Calculated properties

Compound, Symmetry, System, Method, Remark, Result
MoSeS, -, freestanding sheet, DFT (PBEsol), doubtful, valence band maximum below the vacuum level 5.32 eV
ordered W0.5Mo0.5SeTe, P3m1, "+3% (0001) biaxial strain, out-of-plane dimension fixed", rev-vdW-DF2, -, average in-plane stress (tensile positive) 4.921 GPa
BiVO4, Cmmm, -, DFT (PBE), doubtful: the gap is so narrow that the bands may be crossed or inverted, calculated Eg 0.05 eV
GeSb2S4, R3m, -, HSE06 hybrid DFT, -, calculated Eg 0.39 eV